- mercury beryllium sulfide Hg3BeS4 [Pmn21]: r2SCAN+rVV10 ρ 6.95 g/cm^3, ΔE vs. competing phases 49 meV per atom, cohesive energy (E_coh) 2.74 eV atom⁻¹
- indium tantalum sulfide InTaS2 [P-6m2]: r2SCAN+rVV10 ρ 7.50 g/cm^3, ΔE vs. competing phases 37 meV per atom, cohesive energy (E_coh) 5.27 eV atom⁻¹, electronic density of states at the Fermi level N(EF) 0.33 per eV per atom
- BHf8N7 [Fm-3m]: DFT (r2SCAN) ρ 13.43 g/cm^3, cohesive energy (E_coh) 7.44 eV atom⁻¹, electronic density of states at the Fermi level N(EF) 0.279 per eV per atom
- RbOCN [Ima2]: DFT (r2SCAN) ρ 2.91 g/cm^3, ΔE vs. competing phases 29 meV per atom, cohesive energy (E_coh) 5.08 eV atom⁻¹